Calculated properties

formula  symmetry  system  theory  remark  result
SnGe₂  I4₁/amd  (001)-oriented surface, 9.0 Å layer with hydrogen surface passivation  HISS  -  calculated smallest direct gap 1.648 eV
NiMn₅Pd₂Pt₄Fe₄  P2/m  -  PBEsol  not the ground state  average DOS within approximately ±0.4 eV of the Fermi level 1.193 states/eV per atom; spin polarisation of the electronic states near the Fermi level -10.25 %; highest Γ-point phonon frequency of the simulation cell 277.5 cm^-1; largest atomic spin magnetic moment 3.486 μ_B; E_mix (ref. Fe₂Pt₂PdNi₃ and Fe₂Pt₂PdMn₃, both C2/m) -31.86 meV per atom
TaSc₈  I4/mmm  (001)-oriented surface, film thickness 6.7 Å  r2SCAN  -  average DOS within approximately ±0.2 eV of the Fermi level 1.845 states/eV per atom
BaPtZnIn  R3m  (11-20) surface, 9.0 Å film  r²SCAN+SOC  -  γ_surf 0.75 J/m²
Zr6PtIn  Pm-3  -  OFR2  -  average DOS within approximately ±0.4 eV of the Fermi level 1.034 states/eV per atom
Ti₂ZrH₄  Fd3̄m  Ti-site Sn (SnTi), 1/16 substitution  HSE06  -  calculated energy of the lowest unoccupied state relative to the highest occupied state 0.000 eV
NaKRbSb  F4̄3m  (110)-oriented surface, film thickness 11.5 Å  PBEsol  -  E_vac − E_CBM 2.25 eV
CaBaO₂  Pnma  (010)-oriented surface, film thickness 9.2 Å  HSE06  -  calculated band-gap energy 2.05 eV